C$_{12}$H$_{13}$NO$_{3}$S [P2$_{1}$] was studied in r2SCAN+SOC, where its VB spin splitting equals 0.00 meV and its SOC-induced conduction-band spin splitting equals 0.00 meV.
Within r2SCAN shifted to the HSE06 gap, AgScF$_{4}$ [P2$_{1}$/c] is found to have a n(0) of 1.58, an optical permittivity ε$_{opt}$ of 2.50, an index of refraction at 589 nm of 1.59, a Δn (long-wavelength limit) of 0.055, an optical anisotropy Δn (589 nm) of 0.059 and a reciprocal dispersive power of 57.
Within r2SCAN+rVV10 shifted to the HSE06 gap, CsLiZrSe$_{3}$ [P2$_{1}$/m] is found to have a n(0) of 2.47, an optical permittivity ε$_{opt}$ of 6.10, an index of refraction at 589 nm of 2.99, a Δn (long-wavelength limit) of 0.278, an optical anisotropy Δn (589 nm) of 0.944 and a direct absorption edge (α = 1 μm⁻¹) of 2.02 eV.
NH4B3H8 [Cmcm] was studied in r2SCAN+rVV10, where its pressure derivative of the band gap equals 42.5 meV/GPa, its theoretical bandgap volume deformation potential α$_{V}$ equals -0.70 eV, its theoretical volume deformation potential of the minimum direct band gap equals -0.07 eV and its B equals 16.6 GPa.